Computed values

formula; space group; system; theory; remark; result
ScLiTe2; #44; -; LDA; doubtful: it includes the strain energy of another functional's geometry; ΔE relative to the P-3m1 configuration 39.95 meV atom⁻¹
TaNbPb2O6; #123; at 12 GPa; rVV10; -; calculated band-gap energy 0.00 eV
C2N2Se; #61; on the lattice of C2N2S; LDA; -; direction-averaged hole mass mh (harmonic mean) 1.739 m0
Ga4SbBi3; P-43m; -; PBEsol; doubtful; refractive index n (λ = 589 nm) 3.535
Sr2SiGeH12; #166; +2.4% biaxial strain in the (0001) plane; GLLB-SC; -; direction-averaged hole mass mh (harmonic mean) 1.077 m0
HgPdZrMg; #216; -; PET-OMat-S (machine-learned potential); -; "Hill shear modulus 29.46 GPa; VRH Young's modulus 80.52 GPa; single-crystal elastic constant C11 123.0 GPa; single-crystal elastic constant C12 89.23 GPa; single-crystal elastic constant C44 42.77 GPa; Poisson's ratio (Voigt–Reuss–Hill average) 0.366"
CdGaInO4; #160; on the lattice of InGaZnO4; PBEsol; -; calculated band-gap energy 1.03 eV
Ba2CoPO6; Fm-3m; on the lattice of Sr2CoPO6; MACE-MPA-0 (machine-learned potential); -; "single-crystal elastic constant C11 197.6 GPa; single-crystal elastic constant C12 215.4 GPa; single-crystal elastic constant C44 137.9 GPa"